Calculations on the S_Si-Te_Si complex in Si (net spin 1 μB at charge +1 and 0 μB at charge 0) with DD-r²SCAN (remark: depends on the cell's size) yield a (+/0) defect level above the top of the valence band of 1.02 eV and a donor ionization energy (+/0) of 0.13 eV.
Calculations on the B_Al-S_N complex in AlN (in its lowest form at each charge) with HSE06 hybrid DFT (remark: not checked against measurements) yield a (+/−) defect level above the top of the valence band of 5.12 eV, a pressure coefficient of the (+1/-1) transition level relative to the valence band maximum of 15 meV/GPa and a pressure coefficient of EC − ε(+1/-1) of 29 meV/GPa.
Calculations on the point defect Pd_Mg in normal spinel MgAl₂O₄ with r²SCAN with HSE06 band edges (remark: less sure for a partly filled d or f shell; the carriers may be the host's own; a charge may not be stable; the host's gap may be too narrow) yield a (2+/+) defect level above the top of the valence band of 0.68 eV and a (2+/+) defect level below the bottom of the conduction band of 6.50 eV.
Calculations on the point defect Rh_Ce in ceria (CeO₂) [Fm-3m] with G0W0 from r²SCAN + r²SCAN relaxation energies (remark: less sure for a partly filled d or f shell; r2SCAN misplaces the host's 4f levels; the host's gap may be too narrow; not converged with the cell's size; not checked against measurements) yield a (+/0) defect level above the top of the valence band of 1.74 eV and an acceptor ionization energy (0/−) of 1.97 eV.